r²SCAN run on PbY4Ge3O14 (#166) finished: volume = 11.7 Å³ per atom